Calculated properties

| crystal | system | functional | remark | result |
|---|---|---|---|---|
| clean GaN(10-10) surface | reaction C3H8(g) → CH(CH3)2* + H* (dissociative adsorption; CH(CH3)2 goes to the Ga atom and H to the N atom) at two top atoms that face each other across a trough (bare Ga and bare N), 1.32 nm² cell | ωB97M-V//r2SCAN+rVV10 | not checked against measurements | ΔE_ads before reaction (negative if bound) -0.53 eV; overall reaction energy, from the separated reactants to the product -1.18 eV |
| H-covered Si(111) | reaction GeCl2(g) + H* → GeHCl2* (insertion in a surface bond) at a surface Si atom, 1.15 nm² cell | ωB97M-V//r2SCAN+rVV10 with a CCSD(T) cluster correction | not checked against measurements | ΔE_ads before reaction (negative if bound) -0.35 eV; overall reaction energy, from the separated reactants to the product -0.96 eV |
| NH2/NH-terminated β-Si3N4(0001) (6.0 and 6.0 nm⁻², respectively) | etch step (*N)2(*NH)SiF + HF(g) → (*N)2SiF2···*NH2 (HF adding across the Si-N back bond (to *NH), with a neighbouring group of the surface as the proton's relay), 1.50 nm² cell | RPBE//r2SCAN+rVV10 | not checked against measurements | adsorption energy of the reactant in the initial state, negative when bound -0.40 eV |
| wurtzite ZnO(10-10) with a hydroxylated surface: terminal OH 3.0 nm⁻², bridging OH 3.0 nm⁻², H2O 3.0 nm⁻² | reaction O-H* + Ti(OiPr)4 → O-Ti(OiPr)3* + iPrOH (first ligand exchange), 1.34 nm² cell | rev-vdW-DF2//r2SCAN+rVV10 | not checked against measurements | ΔE_ads before reaction (negative if bound) -1.18 eV; overall reaction energy, from separated reactants to separated products 0.11 eV; energy of reaction from isolated reactants to isolated products, at the best site identified -0.70 eV; E_rxn with the gaseous product still adsorbed, relative to the separated reactants -0.96 eV; energy cost of desorbing the gaseous product from the surface 1.07 eV |